When Fe2NbB (space group Cmcm, no. 63) is calculated with r2SCAN, the net spin moment is 0.0 μB/atom. When Sr8P5 (space group C2/m, no. 12) is calculated with r2SCAN+rVV10, the net spin moment is 0.1 μB/atom.